{"formula": "Ga5N4", "sg": "R-3m", "xc": "HSE06+D3(BJ)", "density of states within about 0.2 eV of the Fermi energy [states/eV per atom]": 0.041}